First-principles data

- clean Si(001)-2×1, reaction SbH3(g) → SbH2* + H* (dissociative adsorption) at the two atoms of one dimer (bare Ge and bare Ge), 2.36 nm² cell: transition-state theory on r2SCAN+rVV10 (remark: this method missed its lab check on barriers; a barrierless path may exist) log10 of the surface reaction rate constant in s⁻¹, starting from the adsorbed state, at 800 °C 9.6, log10 of the surface reaction rate constant in s⁻¹, starting from the adsorbed state, at 1000 °C 10.1